DFT results

We ran r2SCAN on Na2 S4 Sc1 Y1 (P2/m) and found that its average Bader volume per Na atom is 9.2 Å^3, its average Bader volume per Y atom is 14.0 Å^3, its average Bader volume per Sc atom is 10.4 Å^3 and its average Bader volume per S atom is 32.1 Å^3.
When Mn4 Pd1 S8 (C2/m) is calculated with r2SCAN, the average Bader volume per Mn atom is 9.3 Å^3, the average Bader volume per Pd atom is 15.6 Å^3 and the average Bader volume per S atom is 22.4 Å^3.
We ran r2SCAN on Pd5 Sn4 Sr2 (Fmmm) and found that its average Bader volume per Sr atom is 20.7 Å^3, its average Bader volume per Pd atom is 23.8 Å^3 and its average Bader volume per Sn atom is 23.7 Å^3.
We ran r2SCAN on ν-europium(III) borate and found that its average Bader volume per Eu atom is 14.8 Å^3, its average Bader volume per B atom is 1.5 Å^3 and its average Bader volume per O atom is 14.3 Å^3.